At the GGA-PBEsol level, LuO8Ta2Y in P2 shows an ε_s of 17.2.
At the HSE level, B2Al4N5As in P3m1 shows an average volume per atom of 10.5 Å³/atom.
At the r²SCAN level, Al3CaOs2 in P4/mmm shows a formation energy from the elements of -0.34 eV/atom.
At the r2SCAN+rVV10 level, Cr6N2PdPt in Fm-3m shows an average volume per atom of 11.0 Å³/atom.
At the r²SCAN level, Ag2Rh5 in I4/mmm (under uniaxial strain of +3% in the [001] direction) shows a DOS within ~0.2 eV of E_F of 1.119 states/eV per atom, a strain energy E_s of 7.060 meV atom⁻¹ and a longitudinal stress in uniaxial tension (+) or compression (−) of 5.087 GPa.
At the GGA-PBEsol level, InO6Sc3 in R-3 shows a conduction-band effective mass of 0.71 m_e.
According to rMGGAC, AlKS2 in I-4m2 has a reciprocal of the direction-averaged inverse hole effective mass of 1.222 m_e.
According to r²SCAN, YbPdAg4 in F-43m (on the lattice of YbPdCu4) (remark: without LO-TO splitting) has a highest Γ-point phonon frequency of 459 cm^-1.
According to HSE, Ba2IrNZn in P4/mmm (+2% [110] uniaxial strain, lateral dimensions fixed) has a lowest ω_opt(Γ) (< 0 if imaginary) of 31.13 cm^-1.
At the HSE level, ordered Ba0.8Sr0.2O in I4/m ([110], [001] shear strain component = +1.12%) shows a computed E_g (direct) of 3.486 eV.
At the r²SCAN level, As4BeMgSi2 in I-4 shows a formation energy from the elements of -0.32 eV/atom.
According to GGA-PBEsol, Pt2CuZn in I4/mmm has an orientation-averaged ρλ product of 8.891 10⁻¹⁶ Ω m², a ρλ perpendicular to the c-axis of 9.140 10⁻¹⁶ Ω m², a ρλ figure of merit for c-axis transport of 8.430 10⁻¹⁶ Ω m², a ν_VRH of 0.355, an aggregate compressional wave velocity V_P of 4.389 km s⁻¹ and an isotropic aggregate V_S of 2.080 km s⁻¹.
According to vdW-DF3-opt1, Ca2SSe2Sr in Immm (biaxially strained by -3.6% in the (001) plane) has a lowest ω_opt(Γ) (< 0 if imaginary) of 108.7 cm^-1.
At the GGA-PBEsol level, LuCoIrGe2 in I-4m2 shows a lowest ω_opt(Γ) (< 0 if imaginary) of 92.59 cm^-1.
According to GGA-PBEsol, AgHfZn in P-6m2 (remark: without LO-TO splitting) has a highest Γ-point phonon frequency of 204 cm^-1.
According to r²SCAN, LiRhSe2 in R3m has a formation energy from the elements of -0.84 eV/atom.